monoclinic ZrO2 (P21/c), Nb on Zr's site next to interstitial H, charge -1, spin 1/2, about C1 symmetry, nucleus: O with 2 Zr at 2.03 to 2.14 Å and 1 Nb at 2.08 Å, 2.08 Å from the atom with the most spin
functional: HSE
net p spin on the atom (in its PAW sphere): 0.005 electrons